formula & space group & system & functional & remark & CBM depth below vacuum [eV] & observed \\
\hline
tetragonal NaTaN2 (110) & I-42d & 3.8 Å film & DFT-LDA & - & 3.43 & - \\
orthorhombic CdZnS2 (100) & Pmn21 & 5.9 Å film & r2SCAN meta-GGA & - & 3.63 & - \\
orthorhombic CaZnO2 (001) & Pnma & 16.0 Å film & DFT-LDA & - & 4.77 & - \\
Fr2PdBr6 & Fm-3m & (111) surface, 12.4 Å film & r²SCAN+D3(BJ)+SOC & - & 5.04 & - \\
rhombohedral Ba2AuO2I (11-20) & R-3m & 8.7 Å film & sX-LDA & - & 1.67 & - \\
Ag2BiSbSe4 & Imma & (110) surface, 8.6 Å film & DFT (PBEsol) & - & 4.36 & - \\
rhombohedral BaSrCl4 (11-20) & R-3m & 10.0 Å film & rMS-RPBEl & - & 0.90 & - \\
monoclinic LaYO4 (010) & Cm & 4.0 Å film & r²SCAN+D3(BJ) & - & 0.93 & - \\
CsCaInBr6 & P312 & (11-20) surface, 10.8 Å film & HSE06 hybrid DFT & - & 3.79 & - \\
tetragonal CsLiMgS2 (100) & I-4m2 & 6.2 Å film & DFT (PBEsol) & - & 2.80 & - \\
wurtzite-stannite Ag2ZnSiS4 (110) & - & 10.0 Å film & DFT (PBEsol) & - & 3.64 & - \\
Pd2TeSe6 & P-31m & (0001) surface, 4.8 Å film & HSE06 hybrid DFT & doubtful: this k-mesh is coarse for a metal & 4.83 & - \\
Ga3Al2P2Sb3 & R3m & (11-20) surface, 8.3 Å film & DFT-LDA & - & 4.23 & - \\
orthorhombic Pb5S4Te (100) & Immm & 8.5 Å film & DFT (PBEsol) & - & 3.64 & - \\
Rb2K2BeAs2 & - & slab cut parallel to the (11-20) plane, about 8 Å thick (on the ordered crystal's own axes) & SOGGA & - & 2.41 & - \\
alpha-cristobalite SiO2 (101) & P41212 & 4.1 Å film & HSE06 hybrid DFT & doubtful & 2.17 & SiO2 (amorphous): electron affinity 0.9 eV (300 K, approximate) \\
monoclinic LaSeO3F (010) & P21/m & 7.4 Å film & HSE12s & doubtful: the cells may differ in a second way, such as a distortion that only some of them made, so their differences needn't come from the stated change & 1.52 & - \\
orthorhombic SiGe (100) & Pnnm & 11.1 Å film, hydrogen-capped & WC & - & 3.67 & - \\
monoclinic VSnS4 & P2/c & ultrathin sheet, 2 layers & HSE06+D3(BJ) & - & 5.87 & - \\
CsHSe & - & slab cut parallel to the (100) plane, about 10 Å thick (on the ordered crystal's own axes), with Tl for the outermost Cs & optB86b-vdW & - & 2.87 & - \\
KMnF3 & - & slab cut parallel to the (100) plane, about 9 Å thick, with Cl for the outermost F & DFT (PBEsol) & - & 3.65 & - \\
HgZn4S3Te2 & R3m & (11-20) surface, 8.1 Å film & HSE06 hybrid DFT & - & 3.72 & - \\
tetragonal ZnCN2 (110) & I-42d & 15.5 Å film & EV93 & - & 2.15 & - \\
CoAlCl6 & - & cobalt-site zinc in a sheet, 1 in 4 & HSE06 hybrid DFT & doubtful & 8.32 & - \\
orthorhombic LiSrAs (010) & Pnma & 9.0 Å film & BEEF-vdW & - & 2.44 & - \\
CdZn3S4 & Cm & (010) surface, 7.7 Å film & r2SCAN meta-GGA & - & 3.53 & - \\
monoclinic RbKSe5 (010) & Cm & 8.4 Å film & HSE06 hybrid DFT & - & 2.88 & - \\
monoclinic InBr3 & C2/m & ultrathin sheet, 1 layer & r²SCAN+D3(BJ) & - & 4.06 & - \\
monoclinic SrV2O6 (110) & C2/m & 10.0 Å film & DFT (PBEsol) & doubtful: this method may have relaxed the cell to another structure than the given one & 4.09 & - \\
trigonal Rb2NaRhCl6 (10-10) & P-3m1 & 6.0 Å film & mBEEF & - & 3.34 & - \\
rhombohedral BSe & R-3m & ultrathin sheet, 2 layers & r²SCAN+D3(BJ) & - & 2.76 & - \\
orthorhombic GaAlNAs (100) & Pmn21 & 13.9 Å film & r2SCAN meta-GGA & - & 4.07 & - \\